{"formula": "2H-AlN", "case": "pair made of the N vacancy and a Zn atom occupying an Al lattice site, charge -2, atom: Al with 3 N at 1.90 to 1.94 Å and 1 Zn at 2.62 Å, 1.9 Å from the defect", "xc": "r²SCAN", "remark": "leaves out electrons in basins with no nucleus", "ground-state q_Bader(Al) [e]": 1.77, "Al Bader charge variation ΔQ with respect to the perfect lattice [e]": -0.64}